First-principles data

According to harmonic transition-state theory on RPBE//rev-vdW-DF2, the conversion of adsorbed CH₂C(O)CHCHCHCH and adsorbed oxygen into adsorbed CH₂C(O)CHCHCHC and adsorbed OH on Pt(111) has a log10(k_f/s⁻¹) at 200 °C, per site at unit coverages of -3.5, a log10(k_f/s⁻¹) at 300 °C, per site at unit coverages of -0.6, a log10(k_f/s⁻¹) at 400 °C, per site at unit coverages of 1.4 and a base-10 logarithm of the per-site reverse rate constant in s⁻¹ at 300 °C and unit coverages of 1.7.